Q: What does HSE06-D3(BJ)//r2SCAN+rVV10 give for the reaction N-H* + MoCl5 → N-MoCl4* + HCl at a full inhibitor layer of benzotriazole (bound by benzotriazole + NH2* → C6H4N3* + NH3; 3.4 per nm²), less one molecule per cell, on amorphous Si$_3$N$_4$ surface with 4.3 NH$_2$ nm⁻² and 4.3 NH nm⁻² (simulation cell cross-section 1.16 nm²) (remark: not checked against measurements; from a constrained structure, not a true saddle; its edge-sharing tetrahedra may be unusually reactive; one patch of a glass that a learned potential made; the products lie above the transition state; the slab has a lower form)?
A: The ΔE$_{TS}$ (vs. separated reactants) is -1.00 eV and the TS energy on the inhibited surface relative to that on the uninhibited surface, each at its best site is 0.26 eV.

Task: estimate the r2SCAN+rVV10 result for the reaction Si-O + H2 → Si-H + H-O of one molecule with one Si-O bond in non-crystalline Si$_2$N$_2$O (local geometry of one 1.68 Å bond selected for low product-state energy: target Si linked to 3 O and 1 N, outgoing O to 2 Si with a bridging angle of 89°) (remark: barely checked against measurements; a learned potential made the glass; probably about 0.2 eV too low, to judge by coupled cluster on molecules).
Answer: barrier height ΔE‡ relative to the infinitely separated molecule and glass 2.32 eV and activation barrier ΔE‡ referenced to the molecule's most stable precursor state at the bond 2.01 eV

Q: What does rev-vdW-DF2//r2SCAN+rVV10 give for the reaction HfCl4 → HfCl3* + Cl* at a full inhibitor layer of pyridine (bound by pyridine → pyridine*; 2.5 per nm²), less one molecule per cell, on bare Ru(0001) slab (simulation cell cross-section 1.57 nm²) (remark: not checked against measurements; an unconfirmed saddle; the inhibitors move aside, over an unknown barrier)?
A: The ΔE$_{TS}$ (vs. separated reactants) is -1.87 eV, the E$_a$ from the adsorbed state is 0.80 eV and the TS energy on the inhibited surface relative to that on the uninhibited surface, each at its best site is 0.45 eV.

Task: estimate the optB88-vdW//r2SCAN+rVV10 result for the reaction O-H* + Hf(NEtMe)4 → O-Hf(NEtMe)3* + HNEtMe (Hf(NEtMe)4 = tetrakis(ethylmethylamido)hafnium) at a full inhibitor layer of (dimethylamino)trimethylsilane (bound by SiMe3(NMe2) + H* → SiC3H9* + C2H7N; 2.8 per nm²) on amorphous SiO2 with 4.1 OH per nm² (1.45 nm² cell) (remark: not checked against measurements; an unconfirmed saddle; one patch of a glass that a learned potential made; the slab has a lower form).
Answer: ΔE$_{TS}$ (vs. separated reactants) 0.75 eV and E$_a$ from the adsorbed state 1.81 eV